Relaxed structures from a DFT study of these cases:
- N on Si's site with added H near the interface of Si3N4 on Si(001)
- N on Si's site near the interface of Si3N4 on Si(001)

They can include metastable forms and reference structures, such as a clean host or a free molecule. Learned potentials proposed many of the starting structures, and made any amorphous part.

A periodic cell (H18N73Si162, charge -1), relaxed in r2SCAN:
253
Lattice="11.5491 0 0 0 11.5491 0 0.5542 0.4135 28.1478" pbc="T T T"
N 6.844 3.538 0.016
Si 6.556 8.96 0.042
N 11.379 5.056 0.104
N 6.541 10.646 0.123
H 0.07 6.022 0.293
N 4.023 3.961 0.448
N 4.142 0.246 0.57
Si 9.7 0.451 0.82
Si 9.903 4.559 0.983
Si 9.72 8.466 0.954
Si 2.469 3.479 1.142
Si 5.624 3.798 1.204
Si 2.536 11.527 1.234
Si 2.822 7.707 1.333
Si 5.628 11.413 1.412
Si 5.219 7.818 1.545
Si 9.965 2.352 2.229
Si 2.126 5.649 2.358
Si 9.764 6.376 2.389
Si 5.886 5.787 2.517
Si 9.635 10.169 2.504
Si 5.988 1.904 2.571
Si 2.172 9.618 2.58
Si 2.269 1.802 2.698
Si 5.716 9.658 2.931
Si 8.036 2.108 3.73
Si 0.183 6.005 3.715
Si 0.206 2.096 3.795
Si 7.877 5.996 3.787
Si 0.109 9.818 3.788
Si 3.972 5.718 3.9
Si 7.825 9.778 3.973
Si 4.149 1.874 4.057
Si 3.85 9.667 4.24
Si 0.202 4.046 5.12
Si 7.947 4.013 5.127
Si 0.184 0.16 5.205
Si 7.905 0.203 5.238
Si 0.18 7.851 5.177
Si 4.062 3.862 5.307
Si 7.855 7.807 5.28
Si 3.965 7.624 5.352
Si 4.022 11.609 5.503
Si 9.852 3.964 6.523
Si 2.084 3.941 6.577
Si 6.039 3.936 6.565
Si 9.82 7.752 6.592
Si 9.829 11.64 6.611
Si 2.033 0.116 6.705
Si 6.029 0.099 6.706
Si 2.038 7.741 6.654
Si 5.944 7.71 6.661
Si 9.852 2.057 7.929
Si 2.068 2.062 8.007
Si 6.007 2.065 7.999
Si 2.084 5.81 8.005
Si 5.998 5.771 8.03
Si 9.842 5.815 7.976
Si 2.092 9.672 7.994
Si 5.994 9.653 7.991
Si 9.832 9.672 7.967
Si 7.952 2.047 9.323
Si 4.04 2.051 9.319
Si 4.047 9.653 9.325
Si 11.722 2.03 9.376
Si 7.94 5.74 9.385
Si 0.192 5.77 9.387
Si 4.029 5.767 9.36
Si 0.195 9.629 9.372
Si 7.911 9.613 9.351
Si 4.063 11.627 10.595
Si 7.925 11.631 10.579
Si 11.758 11.603 10.65
Si 0.222 7.677 10.748
Si 4.078 7.697 10.693
Si 7.933 7.657 10.72
Si 3.977 3.88 10.819
Si 11.749 3.894 10.828
Si 7.966 3.852 10.86
Si 6.003 11.66 11.912
Si 2.169 11.626 11.963
Si 9.809 11.55 11.951
Si 5.94 3.875 12.127
Si 2.185 7.62 12.088
Si 9.84 7.601 12.101
Si 6.001 7.662 12.075
Si 2.061 3.81 12.297
Si 9.922 3.812 12.294
Si 2.217 9.66 13.207
Si 6.165 9.724 13.19
Si 9.88 9.611 13.261
Si 5.848 1.915 13.433
Si 9.943 1.737 13.516
Si 1.993 1.772 13.623
Si 2.148 5.782 13.644
Si 5.953 5.759 13.559
Si 9.898 5.785 13.647
Si 4.234 9.796 14.408
Si 0.286 9.928 14.484
Si 7.869 1.885 14.583
Si 8.004 9.674 14.663
Si 11.713 0.792 14.923
Si 7.88 5.751 14.929
Si 3.939 1.886 14.957
Si 4.088 5.721 15.076
Si 11.821 5.909 15.095
Si 4.332 8.008 15.815
Si 11.742 3.645 15.979
Si 8.02 11.627 16.001
Si 7.887 3.656 16.088
Si 7.916 7.802 16.125
Si 0.381 8.201 16.139
Si 4.077 11.378 16.151
Si 3.959 3.662 16.601
N 11.549 0.429 16.691
Si 2.59 8.838 17.043
N 2.677 10.702 17.084
H 9.579 9.837 17.2
Si 9.898 0.738 17.337
Si 9.851 3.202 17.283
Si 9.84 8.359 17.314
Si 6.045 8.442 17.421
Si 6.125 11.579 17.414
Si 6.158 3.163 17.631
Si 1.722 3.335 17.745
Si 1.356 11.666 17.808
N 6.136 10.017 18.21
N 2.97 7.698 18.388
N 6.279 1.492 18.463
N 1.56 1.719 18.574
H 11.78 7.482 18.644
H 6.39 6.484 18.655
N 5.806 7.316 18.72
N 9.772 4.087 18.867
N 6.615 4.334 18.916
N 1.299 4.627 18.926
H 6.838 9.957 18.961
Si 4.26 6.954 19.339
Si 1.518 7.653 19.312
N 3.995 5.23 19.397
Si 9.85 11.201 19.493
Si 9.705 8.746 19.649
Si 8.196 4.109 19.654
Si 11.296 4.367 19.741
N 11.006 9.887 19.688
Si 1.055 10.434 19.868
Si 0.696 1.476 20.131
Si 5.319 4.371 20.146
N 8.604 10.127 20.122
Si 6.389 1.725 20.207
Si 2.423 5.106 20.189
N 10.573 0.937 20.328
N 1.884 9.055 20.299
H 9.944 1.729 20.419
N 7.8 2.66 20.612
N 1.754 6.625 20.628
N 5.077 2.771 20.676
N 0.419 3.045 20.657
H 3.919 10.391 20.917
N 9.152 7.805 21.005
N 1.449 11.694 21.02
N 8.346 5.093 21.079
N 4.183 7.324 21.133
H 5.992 8.66 21.18
N 10.928 5.202 21.263
Si 2.616 7.966 21.401
N 5.967 0.637 21.522
N 5.72 5.18 21.632
H 6.487 5.838 21.572
Si 8.243 9.266 21.615
Si 9.53 6.214 21.676
N 2.991 4.568 21.765
N 6.526 9.277 21.792
N 3.932 10.532 21.929
Si 8.255 3.642 21.988
Si 11.204 3.614 22.042
Si 4.87 1.887 22.153
Si 4.243 5.844 22.167
Si 5.647 10.662 22.315
Si 2.612 11.623 22.307
N 3.158 1.718 22.368
N 9.755 2.877 22.388
H 11.497 8.888 22.465
Si 2.471 3.255 22.787
H 11.007 11.646 22.809
N 11.252 8.055 22.988
N 2.352 8.241 23.002
N 0.793 3.153 23.201
N 8.912 9.597 23.231
N 9.261 6.466 23.421
N 7.943 3.862 23.709
N 5.422 2.103 23.82
Si 1.08 7.533 23.834
Si 9.778 8.14 23.809
N 10.866 11.568 23.818
N 8.203 1.009 23.866
Si 9.081 2.485 23.9
N 4.189 6.055 23.892
N 2.099 10.957 23.87
N 6.022 10.902 24.022
N 1.341 5.897 24.058
H 4.401 7.984 24.216
Si 9.198 11.134 24.176
N 3.062 3.634 24.338
Si 2.645 9.342 24.277
Si 6.568 0.954 24.457
H 0.569 5.399 24.493
Si 8.36 5.374 24.476
Si 2.798 5.303 24.73
N 4.27 8.89 24.66
Si 11.973 2.828 24.82
Si 0.761 11.612 24.796
N 7.016 6.353 24.884
Si 4.426 2.867 25.049
Si 5.458 5.713 24.998
N 10.267 2.579 25.055
N 1.379 8.511 25.253
Si 5.527 9.824 25.28
N 1.255 1.563 25.542
N 10.082 8.445 25.531
N 5.204 4.208 25.77
N 11.929 4.167 25.887
N 8.782 10.878 25.853
N 9.088 4.931 26.009
N 6.562 1.064 26.206
Si 10.294 3.783 26.238
Si 11.65 9.08 26.23
N 11.852 10.765 26.156
N 3.899 1.791 26.303
N 6.968 8.875 26.283
Si 8.804 9.262 26.343
Si 6.747 7.115 26.444
N 2.788 5.4 26.481
N 4.724 10.629 26.519
N 5.163 6.58 26.565
Si 2.28 1.763 26.94
Si 7.982 0.416 27.04
Si 5.012 0.688 26.993
H 4.017 10.089 27
Si 4.419 5.116 27.062
Si 1.398 4.628 27.155
H 10.248 3.278 27.61
Si 8.558 5.105 27.68
N 7.76 6.603 27.693
Si 11.985 11.091 27.835
N 9.027 1.333 27.922
N 2.035 3.227 27.933
N 11.605 9.252 28.007
N 2.022 11.914 27.99
H 7.751 2.988 28.114
H 8.364 7.327 28.073
H 2.987 8.291 28.051
N 8.841 9.017 28.053

A periodic cell (H18N73Si162, charge -1), relaxed in r2SCAN:
253
Lattice="11.5491 0 0 0 11.5491 0 0.5542 0.4135 28.1478" pbc="T T T"
N 6.846 3.522 0.028
Si 6.566 8.941 0.033
N 11.392 5.036 0.095
N 6.558 10.628 0.121
H 0.08 6.005 0.271
N 4.028 3.956 0.445
N 4.156 0.231 0.557
Si 9.72 0.446 0.795
Si 9.743 8.454 0.938
Si 9.92 4.546 0.986
Si 2.474 3.472 1.136
Si 5.625 3.796 1.21
Si 2.55 11.523 1.226
Si 2.829 7.713 1.338
Si 5.642 11.408 1.403
Si 5.227 7.822 1.55
Si 9.979 2.349 2.224
Si 2.135 5.655 2.362
Si 9.783 6.376 2.383
Si 5.894 5.794 2.519
Si 9.657 10.176 2.476
Si 5.994 1.907 2.573
Si 2.18 9.632 2.577
Si 2.28 1.805 2.696
Si 5.73 9.669 2.928
Si 8.046 2.131 3.725
Si 0.195 6.028 3.722
Si 0.218 2.12 3.796
Si 7.89 6.02 3.785
Si 0.119 9.853 3.781
Si 3.982 5.746 3.906
Si 7.847 9.814 3.951
Si 4.157 1.906 4.061
Si 3.858 9.707 4.228
Si 7.96 4.038 5.128
Si 0.21 4.07 5.131
Si 0.19 0.194 5.211
Si 7.919 0.234 5.232
Si 0.19 7.893 5.168
Si 4.077 3.897 5.321
Si 3.972 7.673 5.338
Si 7.874 7.854 5.258
Si 4.027 0.093 5.502
Si 9.857 4.001 6.538
Si 9.833 0.141 6.621
Si 2.095 3.985 6.589
Si 6.059 3.984 6.58
Si 2.049 7.802 6.644
Si 5.957 7.795 6.627
Si 9.831 7.814 6.582
Si 6.038 0.143 6.694
Si 2.042 0.161 6.71
Si 2.079 2.106 8.02
Si 6.011 2.096 8.003
Si 9.842 2.099 7.961
Si 2.101 5.879 7.992
Si 6.026 5.878 7.986
Si 9.855 5.885 7.958
Si 2.103 9.724 8.003
Si 6.001 9.717 7.998
Si 9.836 9.728 7.978
Si 4.053 2.09 9.336
Si 4.07 5.868 9.312
Si 4.056 9.718 9.341
Si 7.931 2.091 9.361
Si 11.73 2.086 9.39
Si 0.204 5.858 9.368
Si 7.95 5.886 9.356
Si 0.202 9.695 9.379
Si 7.914 9.7 9.369
Si 4.06 11.672 10.647
Si 4.034 3.992 10.743
Si 4.109 7.76 10.7
Si 0.225 11.659 10.678
Si 7.916 11.676 10.663
Si 0.212 3.99 10.794
Si 7.885 4 10.774
Si 0.24 7.753 10.758
Si 7.962 7.777 10.765
Si 2.16 11.653 12.029
Si 5.978 11.678 12.003
Si 9.847 11.651 12.005
Si 5.928 4.01 12.147
Si 9.825 3.986 12.12
Si 2.205 7.689 12.087
Si 6.016 7.725 12.111
Si 2.148 3.951 12.178
Si 9.891 7.804 12.163
Si 2.319 9.675 13.289
Si 6.103 9.727 13.312
Si 5.878 2.025 13.408
Si 9.86 1.999 13.355
Si 2.121 1.974 13.473
Si 9.99 9.793 13.466
Si 2.199 5.845 13.632
Si 9.752 5.883 13.553
Si 5.845 5.877 13.653
Si 7.887 1.964 14.583
Si 4.238 9.637 14.666
Si 8.008 9.714 14.707
Si 0.502 9.781 14.737
Si 11.723 1.874 14.764
Si 4.009 2.004 14.899
Si 11.723 5.809 14.872
Si 7.814 5.818 14.965
Si 3.986 5.933 15.281
N 1.157 10.944 15.831
Si 11.466 7.846 15.925
Si 11.632 3.769 16.038
Si 8.026 11.674 15.99
Si 7.851 3.702 16.115
Si 4.252 11.544 16.08
Si 7.768 7.87 16.161
Si 3.945 3.696 16.607
Si 3.852 8.159 16.614
Si 2.464 10.261 16.897
Si 0.526 0.371 17.195
Si 9.773 3.136 17.335
H 9.751 9.763 17.253
Si 9.705 8.264 17.405
Si 6.189 11.64 17.423
Si 9.75 0.654 17.471
Si 5.991 8.549 17.578
Si 6.141 3.183 17.665
Si 1.667 3.328 17.678
H 0.753 7.847 18.061
N 3.358 7.389 18.196
N 1.423 10.738 18.194
N 1.063 1.764 18.297
N 6.258 10.13 18.288
N 6.304 1.522 18.473
N 9.794 4.048 18.89
N 1.307 4.578 18.888
N 5.978 7.38 18.88
N 6.655 4.296 18.964
Si 1.903 7.708 18.986
H 7.015 10.096 18.985
H 6.843 6.981 19.215
N 4.081 5.096 19.417
Si 4.467 6.789 19.372
Si 9.865 11.117 19.605
Si 8.223 4.062 19.687
Si 11.331 4.323 19.745
Si 9.796 8.685 19.75
Si 1.202 10.302 19.804
N 11.086 9.835 19.867
Si 0.627 1.435 20.025
Si 2.455 5.092 20.11
N 2.244 9.043 20.093
Si 6.424 1.677 20.221
Si 5.378 4.281 20.198
N 8.644 10.023 20.187
N 10.56 0.878 20.409
N 1.783 6.662 20.356
H 9.907 1.655 20.483
N 7.832 2.609 20.642
N 0.45 2.987 20.64
N 5.105 2.697 20.7
N 1.535 11.68 20.83
H 3.929 10.274 20.914
N 9.167 7.721 21.047
N 8.377 5.04 21.117
N 4.207 7.201 21.137
H 6.027 8.661 21.107
N 10.977 5.151 21.273
Si 2.646 7.892 21.283
N 6.011 0.581 21.531
N 2.936 4.574 21.74
N 5.731 5.081 21.699
H 6.507 5.732 21.688
Si 9.574 6.144 21.715
Si 8.246 9.176 21.661
N 6.528 9.207 21.807
N 3.952 10.511 21.908
Si 11.234 3.549 22.034
Si 8.278 3.586 22.018
Si 4.892 1.819 22.161
Si 4.239 5.772 22.176
Si 2.617 11.61 22.206
N 3.171 1.69 22.343
Si 5.661 10.612 22.31
N 9.783 2.836 22.411
H 11.455 8.839 22.445
Si 2.479 3.226 22.757
H 10.983 11.629 22.791
N 2.319 8.215 22.879
N 11.235 7.993 22.96
N 0.812 3.1 23.198
N 8.909 9.526 23.266
N 9.296 6.392 23.457
N 7.962 3.799 23.736
N 5.435 2.054 23.82
Si 1.09 7.496 23.774
Si 9.789 8.074 23.831
N 2.078 10.938 23.769
N 10.866 11.532 23.801
N 8.22 0.96 23.867
Si 9.107 2.429 23.92
N 4.188 6.034 23.894
N 1.351 5.866 24.037
N 6.039 10.857 24.014
H 4.387 7.946 24.191
Si 2.643 9.325 24.157
Si 9.208 11.084 24.18
N 3.089 3.609 24.304
Si 6.583 0.908 24.452
Si 8.373 5.312 24.5
H 0.57 5.379 24.467
N 4.257 8.873 24.595
Si 2.804 5.271 24.718
Si 11.99 2.794 24.817
Si 0.78 11.585 24.753
N 7.032 6.307 24.884
Si 4.44 2.837 25.035
Si 5.464 5.687 24.991
N 10.288 2.529 25.078
N 1.394 8.498 25.17
Si 5.513 9.785 25.259
N 1.283 1.529 25.522
N 10.109 8.406 25.538
N 5.211 4.181 25.762
N 11.944 4.14 25.874
N 8.809 10.843 25.861
N 9.1 4.878 26.031
N 11.901 10.735 26.123
N 6.575 1.024 26.198
Si 11.687 9.052 26.194
N 3.915 1.765 26.292
Si 10.317 3.74 26.253
N 6.978 8.843 26.279
Si 8.825 9.227 26.344
Si 6.76 7.083 26.44
N 2.795 5.374 26.467
N 4.726 10.593 26.507
N 5.17 6.558 26.553
Si 2.297 1.74 26.927
Si 5.023 0.654 26.98
H 3.985 10.075 26.959
Si 7.999 11.939 27.036
Si 1.408 4.604 27.145
Si 4.426 5.094 27.051
H 10.313 3.263 27.636
Si 8.569 5.078 27.693
N 7.772 6.577 27.691
Si 12.005 11.073 27.803
N 9.035 1.327 27.908
N 2.048 3.206 27.923
N 11.624 9.236 27.979
N 2.039 11.898 27.98
H 7.745 2.969 28.125
H 8.368 7.305 28.076
H 2.998 8.298 28.055
N 8.852 8.99 28.052

A periodic cell (H18N73Si162, charge -3), relaxed in r2SCAN:
253
Lattice="11.5491 0 0 0 11.5491 0 0.5542 0.4135 28.1478" pbc="T T T"
N 6.856 3.527 0.025
Si 6.575 8.943 0.024
N 11.399 5.036 0.093
N 6.566 10.629 0.117
H 0.093 6.001 0.279
N 4.035 3.955 0.445
N 4.163 0.229 0.556
Si 9.726 0.446 0.793
Si 9.749 8.458 0.932
Si 9.925 4.548 0.983
Si 2.48 3.473 1.135
Si 5.634 3.798 1.209
Si 2.555 11.523 1.223
Si 2.835 7.714 1.335
Si 5.65 11.407 1.4
Si 5.234 7.824 1.543
Si 9.982 2.349 2.222
Si 2.14 5.657 2.362
Si 9.787 6.378 2.381
Si 5.898 5.796 2.519
Si 9.66 10.175 2.474
Si 5.998 1.906 2.571
Si 2.183 9.632 2.574
Si 2.283 1.805 2.694
Si 5.733 9.668 2.926
Si 8.048 2.129 3.726
Si 0.198 6.028 3.723
Si 0.22 2.119 3.796
Si 7.893 6.021 3.786
Si 0.122 9.852 3.783
Si 3.985 5.747 3.908
Si 7.85 9.812 3.952
Si 4.159 1.905 4.06
Si 3.861 9.704 4.226
Si 7.96 4.037 5.128
Si 0.21 4.068 5.133
Si 0.189 0.193 5.214
Si 7.918 0.231 5.234
Si 0.191 7.892 5.173
Si 4.076 3.897 5.322
Si 3.974 7.673 5.346
Si 7.874 7.853 5.264
Si 4.023 0.09 5.5
Si 9.856 3.999 6.541
Si 9.831 0.139 6.624
Si 2.094 3.981 6.594
Si 6.059 3.98 6.58
Si 5.958 7.792 6.639
Si 9.831 7.813 6.59
Si 6.032 0.138 6.694
Si 2.04 0.159 6.715
Si 2.049 7.8 6.652
Si 2.071 2.102 8.029
Si 5.999 2.089 8
Si 9.834 2.098 7.965
Si 2.098 5.874 8.001
Si 6.028 5.869 7.994
Si 9.854 5.881 7.965
Si 2.099 9.724 8.013
Si 6 9.719 8.009
Si 9.834 9.728 7.987
Si 4.047 2.085 9.345
Si 4.07 5.858 9.318
Si 7.913 2.083 9.357
Si 11.72 2.082 9.398
Si 0.199 5.853 9.379
Si 7.951 5.877 9.369
Si 0.198 9.693 9.393
Si 4.053 9.718 9.353
Si 7.914 9.704 9.382
Si 4.105 7.751 10.701
Si 0.213 11.659 10.693
Si 4.048 11.673 10.667
Si 7.918 11.685 10.68
Si 4.02 3.984 10.759
Si 7.882 3.979 10.777
Si 11.746 3.982 10.806
Si 0.233 7.748 10.77
Si 7.96 7.776 10.77
Si 9.843 11.649 12.038
Si 5.975 11.674 12.015
Si 9.807 3.962 12.133
Si 2.208 7.669 12.088
Si 6.011 7.724 12.115
Si 2.146 11.643 12.051
Si 2.131 3.94 12.197
Si 5.923 4.015 12.155
Si 9.877 7.8 12.172
Si 2.289 9.654 13.286
Si 6.093 9.723 13.326
Si 5.885 2.028 13.414
Si 9.907 1.992 13.414
Si 2.102 1.965 13.503
Si 9.745 5.86 13.534
Si 10.005 9.791 13.478
Si 2.151 5.835 13.645
Si 5.827 5.885 13.669
Si 7.898 1.964 14.589
Si 4.211 9.619 14.659
Si 0.477 9.663 14.748
Si 8.009 9.706 14.707
Si 11.757 1.884 14.893
Si 4.012 1.996 14.901
Si 11.661 5.909 14.867
Si 7.81 5.838 14.958
Si 3.948 5.948 15.293
N 1.172 10.87 15.792
Si 11.632 3.872 16.014
Si 8.019 11.67 15.993
Si 7.857 3.715 16.11
Si 4.229 11.532 16.071
Si 0.347 7.801 16.167
Si 7.802 7.878 16.195
Si 3.933 3.7 16.597
Si 3.745 8.163 16.657
Si 2.433 10.237 16.884
Si 0.526 0.409 17.083
H 9.837 9.752 17.182
Si 9.796 3.145 17.314
Si 9.838 8.247 17.303
Si 6.17 11.634 17.408
Si 9.758 0.648 17.46
Si 5.945 8.542 17.538
Si 6.138 3.187 17.648
Si 1.649 3.363 17.658
N 3.245 7.384 18.24
N 1.43 10.779 18.176
N 1.048 1.798 18.277
N 6.225 10.123 18.272
N 6.295 1.523 18.467
H 0.396 7.666 18.607
N 5.925 7.375 18.847
N 9.806 4.049 18.889
N 1.321 4.604 18.903
H 7.005 10.075 18.943
N 6.662 4.298 18.96
H 6.784 6.931 19.138
Si 1.776 7.638 19.074
N 4.085 5.1 19.439
Si 4.419 6.804 19.367
Si 9.858 11.136 19.585
Si 8.236 4.065 19.671
Si 11.343 4.334 19.738
Si 9.815 8.686 19.668
Si 1.193 10.312 19.773
N 11.075 9.875 19.858
Si 0.63 1.448 19.988
Si 2.47 5.07 20.142
N 2.177 9.017 20.134
Si 6.431 1.682 20.205
Si 5.394 4.29 20.194
N 8.639 10.031 20.158
N 10.56 0.9 20.392
H 9.916 1.684 20.433
N 1.831 6.616 20.474
N 7.838 2.614 20.638
N 0.467 2.995 20.639
N 5.118 2.705 20.703
N 1.542 11.693 20.814
H 3.925 10.24 20.914
N 9.195 7.736 21.023
N 8.386 5.047 21.104
H 6.031 8.642 21.127
N 4.245 7.219 21.156
N 10.981 5.154 21.275
Si 2.672 7.891 21.305
N 6.021 0.587 21.53
Si 8.268 9.182 21.618
N 5.757 5.081 21.706
H 6.516 5.751 21.668
Si 9.581 6.159 21.688
N 2.978 4.545 21.764
N 6.546 9.208 21.804
N 3.96 10.506 21.901
Si 8.286 3.596 22.003
Si 11.245 3.553 22.024
Si 4.903 1.823 22.154
Si 4.262 5.773 22.171
Si 2.618 11.607 22.181
Si 5.673 10.612 22.291
N 3.185 1.68 22.357
N 9.791 2.847 22.41
H 11.47 8.806 22.379
Si 2.493 3.214 22.765
H 10.994 11.635 22.781
N 2.352 8.216 22.906
N 11.258 8.005 22.963
N 0.821 3.102 23.198
N 8.921 9.538 23.248
N 9.297 6.408 23.441
N 7.97 3.809 23.73
N 5.445 2.062 23.821
Si 1.108 7.505 23.775
Si 9.799 8.089 23.806
N 2.086 10.94 23.766
N 10.873 11.544 23.793
N 8.227 0.968 23.866
Si 9.113 2.439 23.91
N 4.201 6.028 23.898
N 1.363 5.873 24.042
N 6.044 10.863 24.008
H 4.399 7.955 24.189
Si 2.655 9.333 24.165
Si 9.216 11.088 24.162
N 3.088 3.602 24.322
Si 6.59 0.912 24.443
H 0.576 5.379 24.448
Si 8.385 5.325 24.482
N 4.268 8.872 24.613
Si 2.813 5.27 24.715
Si 0.787 11.587 24.743
Si 11.996 2.795 24.813
N 7.039 6.309 24.886
Si 4.449 2.837 25.035
Si 5.475 5.683 24.991
N 10.292 2.533 25.074
N 1.406 8.5 25.182
Si 5.526 9.793 25.251
N 1.286 1.53 25.523
N 10.116 8.411 25.526
N 5.222 4.178 25.768
N 11.951 4.14 25.875
N 8.816 10.847 25.851
N 9.109 4.889 26.023
N 11.901 10.741 26.116
N 6.583 1.026 26.194
Si 10.322 3.746 26.245
Si 11.69 9.056 26.186
N 3.923 1.763 26.294
N 6.988 8.845 26.275
Si 8.834 9.23 26.332
Si 6.768 7.085 26.436
N 2.804 5.376 26.468
N 4.743 10.594 26.509
N 5.181 6.556 26.558
Si 2.304 1.74 26.922
Si 5.033 0.655 26.978
H 4.001 10.072 26.955
Si 8.007 11.94 27.026
Si 1.417 4.605 27.142
Si 4.434 5.094 27.051
H 10.307 3.269 27.628
Si 8.578 5.083 27.685
N 7.781 6.581 27.69
Si 12.009 11.076 27.796
N 9.041 1.325 27.904
N 2.056 3.206 27.92
N 8.862 8.994 28.043
N 11.63 9.241 27.974
N 2.045 11.898 27.976
H 7.754 2.974 28.12
H 8.381 7.309 28.068
H 3.003 8.298 28.051
